First-principles data

With GGA-PBEsol, we obtain for the band of the O-H stretch of OH bonded to Hf (one mode per cell) at the reacting site before the step O-H* + MoO2Cl2 → O-MoO2Cl* + HCl on hydroxylated (-111) surface of monoclinic HfO2 with 2.3 terminal OH/nm² and 2.3 bridging OH/nm² (cell area 1.3 nm²) (remark: such values missed their lab check in r2SCAN+rVV10) a harmonic frequency of 3704 1/cm.

With rev-vdW-DF2, we obtain for the band of the Si-N stretch of NH2 bonded to Mo and Si (mixed with the motion of the slab's own bonds; one mode per cell) at the reacting site after the step Mo(CO)6 → Mo(CO)5* + CO on (0001) face of beta-Si3N4 carrying 6.0 NH2 sites and 6.0 NH sites per nm² (cell area 1.5 nm²) (remark: such values missed their lab check in r2SCAN+rVV10; the product may have lower forms) a harmonic frequency of 758 1/cm.

With PBEsol at r2SCAN's lattice, we obtain for a complex of a substitutional platinum impurity and oxygen at an interstitial site (Pt_Si–O_i) in diamond cubic silicon in Fd-3m (charge +1, Cs symmetry, local vibrational mode: the highest of 2, an asymmetric Si-O-Si stretch) a vibrational wavenumber in the harmonic approximation using a cell with 64 sites and a single k point of 1087 1/cm.

With ωB97X-D3(BJ), we obtain for gaseous GaFBr⁺ (singlet, cation of: bromofluorogallium) a harmonic vibrational frequency of mode 1 of 4 (ascending order) of 134 1/cm, a harmonic vibrational frequency of mode 2 of 4 (ascending order) of 135 1/cm, a harmonic vibrational frequency of mode 3 of 4 (ascending order) of 365 1/cm and a harmonic vibrational frequency of mode 4 of 4 (ascending order) of 837 1/cm.

Calculations on the band of the symmetric C-H stretch of CH3 bonded to Si (3 modes per cell) at the reacting site after the step C-H* + SiMe3(NMe2) → C-SiMe3* + HNMe2 on H-passivated diamond(111) with a single H on each top-layer C (cell area 0.9 nm²) with rev-vdW-DF2 (remark: the product may have lower forms) yield a mean harmonic wavenumber weighted by IR intensity of 2924 1/cm.

With GGA-PBEsol, we obtain for the band of the C-C stretch of CH bonded to two C (mixed with the bend of CH bonded to two C; skeletal bend at Si bonded to C and three O; the 3rd highest in wavenumber of 4 such; one mode per cell) at the reacting site after the step O-H* + SiPh(OMe)3 → O-SiPh(OMe)2* + MeOH on a-SiO2 surface at a coverage of 4.1 OH/nm² (cell area 1.5 nm²) (remark: such values missed their lab check in r2SCAN+rVV10; one small patch, and a learned potential made the glass; the product may have lower forms) a harmonic frequency of 1284 1/cm.

Calculations on the band of the Ge-O stretch of OH bonded to Ge (3 modes per cell) at the reacting site before the step O-H* + SiMe3(NMe2) → O-SiMe3* + HNMe2 on Ge(100)-(2×1) surface made up of H–Ge–Ge–OH dimers with all OH groups on one side of the row (cell area 1.3 nm²) with rev-vdW-DF2 yield a mean harmonic wavenumber weighted by IR intensity of 614 1/cm.

With HSE06 at r2SCAN's lattice, we obtain for a complex of lanthanum replacing zirconium and hydrogen at an interstitial site (La_Zr–H_i) in m-zirconia (charge -2, C1 symmetry, local vibrational mode: the 2nd highest of 3) a vibrational wavenumber in the harmonic approximation using a cell with 72 sites and a single k point of 1243 1/cm.

Calculations on a gain peak (mostly the bend of OH bonded to two Al and Mo) in the infrared difference spectrum (after less before, reacting groups only, field normal to the surface, 20 cm-1 line width) of the step O-H* + MoOCl4 → O-MoOCl3* + HCl on hydroxyl-covered (0001) face of alpha-Al2O3 with 15.3 bridged OH groups/nm² (cell area 1.4 nm²) with r2SCAN+rVV10 (remark: such values missed their lab check in r2SCAN+rVV10; the product may have lower forms) yield a harmonic frequency of 1147 1/cm.

Calculations on a complex of titanium replacing silicon and oxygen at an interstitial site (Ti_Si–O_i) in 4H-silicon carbide (4H polytype, charge 0, Cs symmetry, local vibrational mode: the highest of 2, an asymmetric C-O-Si stretch) with r²SCAN (remark: the structure may be metastable in r2SCAN) yield a harmonic vibrational frequency of 1231 1/cm, an ω_harm (¹⁶O→¹⁸O at defect O) of 1194 1/cm and a harmonic frequency with ¹³C replacing one ¹²C atom 1.40 Å from the defect's O of 1214 1/cm.

With HSE06 at r2SCAN's lattice, we obtain for a complex of carbon replacing oxygen and carbon replacing oxygen (CO–CO) in c-indium oxide (charge +4, C1 symmetry, local vibrational mode: the 3rd highest of 6 found about its light atoms) (remark: its lab check passed, but had no case like this; further local modes may be missing) a harmonic vibrational frequency of 1020 1/cm.

With r2SCAN+rVV10, we obtain for the band of the Si-H stretch of SiH bonded to three Ge (mixed with the Si-H stretch of SiH bonded to two Ge and Si; one mode per cell) at the reacting site before the step Si-H* + Hf(NMe2)4 → Si-Hf(NMe2)3* + HNMe2 on hydrogen-covered (100) face of Si0.5Ge0.5 (2×1 phase, one H bound to each dimer atom) (cell area 1.2 nm²) (remark: one random arrangement of the alloy) a harmonic frequency of 2159 1/cm, an anharmonic wavenumber ν̃_anh (Morse approximation) of 2078 1/cm and a harmonic wavenumber after deuteration (H → D) of 1553 1/cm.

With r²SCAN, we obtain for a complex of carbon replacing oxygen and carbon replacing oxygen (CO–CO) in beta-gallium oxide in C2/m (charge -2, at a 3-fold site of O, Ci but nearly C2h symmetry, local vibrational mode: the 2nd highest of 3, shared by the defect's C and C) (remark: its lab check passed, but had no case like this; may lie within the host's longitudinal optical band) a harmonic vibrational frequency of 858 1/cm and an ω_harm (both defect ¹²C → ¹³C) of 827 1/cm.